Calculated properties

Formula & Space group & System & expt. & Method & Remark & Result \\
\hline
cristobalite-type BPO$_{4}$ & I$\bar{4}$, #82 & vanadium-for-phosphorus substitution, 1 in 5 & - & PBEsol & - & ΔE$_{sub}$ 0.22 eV \\
Hf3CN2 & P-3m1 & B substituting for C, 1 in 4 & - & PBEsol & - & unit-cell edge length a 3.220 Å; lattice parameter c 7.854 Å; average bond length at the dopant site (6 nearest neighbors) 2.282 Å; lattice volume change on a per-atom basis 0.993 % \\
GaInAsSb & R3m, #160 & - & - & MACE-MPA-0 (machine-learned potential) & - & atomic volume 29.7 Å³/atom \\
Sn$_{2}$GeSi & R3m, #160 & (11$\bar{2}$0) surface, 6.4 Å film, hydrogen-capped & - & RPBE & - & surface formation energy with respect to the bulk and H$_{2}$ molecules 0.227 J/m^2 \\
GeSiO$_{4}$ & P$\bar{4}$2$_{1}$m, #113 & gallium-for-germanium substitution, 1 in 4 & - & revPBE+D3(BJ) & - & ΔE$_{sub}$ 0.82 eV \\
ilmenite-type TiZnO$_{3}$ & - & (0001) surface, 18.8 Å film & - & PBE & - & ionization potential (IP) 6.35 eV \\
Ga$_{2}$SeS & P$\bar{3}$m1, #164 & neutral sulfur interstitial, 32-atom cell, from the pure elements & - & SevenNet-l3i5 (machine-learned potential) & doubtful: it includes the strain energy of another functional's geometry & energy of formation 0.92 eV \\
Ca$_{2}$SrF$_{6}$ & I4/mmm, #139 & - & - & PBEsol & without LO-TO splitting & top zone-centre optical mode 404 cm⁻¹ \\
ReCaSr$_{2}$S$_{6}$ & I4/m, #87 & - & - & PBEsol & - & atomic volume 22.6 Å³/atom \\
PtSn$_{2}$SSe$_{5}$ & Cm, #8 & isolated sheet, 1 layer & - & r2SCAN & doubtful & harmonic average of the effective mass of holes over crystal directions 0.695 m₀ \\
La2C3 & I-43d & - & - & PBEsol & - & near-Fermi-level density of states (DOS, window half-width ≈ 0.4 eV) 0.622 states/eV per atom \\
ZnHgMgS$_{3}$ & P3m1, #156 & (11$\bar{2}$0) surface, 7.9 Å film & - & RPBE+U & - & calculated lowest direct band-gap energy E$_{dir}$ 2.031 eV \\
GeSi$_{2}$N$_{4}$ & P2$_{1}$/m, #11 & (100) surface, 13.5 Å film & - & PBEsol+D3(BJ) & - & electron affinity χ 5.69 eV \\
α-Bi & - & substitutional tin, 12.5% Sn & - & PBEsol+SOC & - & near-Fermi-level density of states (DOS, window half-width ≈ 0.4 eV) 0.434 states/eV per atom \\
MoC & P63/mmc & (10-10) surface, 5.0 Å film & - & PBEsol & - & near-Fermi-level density of states (DOS, window half-width ≈ 0.2 eV) 0.730 states/eV per atom \\
MgZnO2 & P3m1 & neutral Zn vacancy (site 2 of 3), 36-atom cell & - & PBEsol & doubtful: the moment doesn't fit the electron count, so bands are partly filled on this k-mesh & net spin magnetization integrated over the cell 1.844 μ_B; max. atomic spin moment m$_{s}$ 0.315 μ_B \\
AuZr$_{2}$ & I4/mmm, #139 & - & - & rev-vdW-DF2 & - & near-Fermi-level density of states (DOS, window half-width ≈ 0.2 eV) 0.533 states/eV per atom; average electron speed at the Fermi level 4.279 10⁵ m/s \\
LaAu & Cmcm & (010) surface, 5.7 Å film & - & r2SCAN & - & work function Φ 2.64 eV \\
Al$_{2}$Ga$_{3}$P$_{5}$ & Cm, #8 & neutral gallium-on-aluminum antisite (site 1 of 2), 30-atom cell & - & PBEsol & - & average outward relaxation of the first-neighbor shell around the defect -0.005 Å; largest atomic shift in the host crystal 0.007 Å \\
VTaO$_{5}$ & P2$_{1}$/m, #11 & (010) surface, 9.4 Å film & - & PET-OMAD-S (machine-learned potential) & - & surface energy γ 0.71 J/m^2 \\
InAl2Ga3N6 & Cm & - & - & MACE-MPA-0 (machine-learned potential) & - & incompressibility 163 GPa \\
ZnO & F$\bar{4}$3m, #216 & neutral oxygen vacancy, 32-atom cell, O-rich & - & PBE & - & energy of formation 3.68 eV \\
brookite (TiO$_{2}$) & - & (010) surface, 9.3 Å film & - & PBE & - & nearest-neighbor distance averaged over all atoms 1.851 Å; film thickness (nucleus to nucleus) 8.894 Å; shortest interatomic contact 1.792 Å \\
monoclinic HfO2 & P21/c & N substituting for O (4-fold site), 6.25% N & undoped HfO2 (monoclinic, P21/c): band gap = 6.0 eV (approximate) & PBE0 & - & calculated maximum gap around the Fermi energy 3.182 eV; calculated E$_{LUMO}$ − E$_{HOMO}$ 2.812 eV; net spin magnetization integrated over the cell 1 μ_B; max. atomic spin moment m$_{s}$ 0.499 μ_B \\